Simulation summary

WCl6 adsorbed on the clean NiAl(110) surface, coverage 1.08 per nm², intact by rev-vdW-DF2 (remark: partly dissociated, with a bond stretched by over 18%; at best metastable, as a reacted form is lower in r2SCAN+rVV10) -> shortest bond length between an W atom of the adsorbate and an Ni atom of the surface 2.45 angstrom